We ran r²SCAN on La2Pd3Cu (Pmm2, orthorhombic) and found that its mean Bader charge (La) is 1.59 e, its mean Bader charge (Pd) is -0.93 e and its mean Bader charge (Cu) is -0.38 e.